First-principles data

FeAlGe in P4/nmm, +6.75% [110]/[001] shear strain by DFT (LDA) (remark: without LO-TO splitting) → maximum zone-center phonon frequency (no LO-TO splitting) 361 cm⁻¹